DFT results

| Crystal | Space group | Functional | Polycrystalline shear wave velocity [km s⁻¹] | Debye temperature from elastic constants [K] |
|---|---|---|---|---|
| cubic Fe₃Ag | Pm3̄m, #221 | MACE-MPA-0 (machine-learned potential) | 2.429 | 341.8 |
| CdSnPbCl6 | P312 | PET-OMat-S (machine-learned potential) | 1.552 | 168.2 |
| orthorhombic YScB₄ | Immm, #71 | MACE-MPA-0 (machine-learned potential) | 5.781 | 854.5 |
| Sc2Hf5ZrN2 | Amm2 | PET-OMat-S (machine-learned potential) | 2.543 | 317.3 |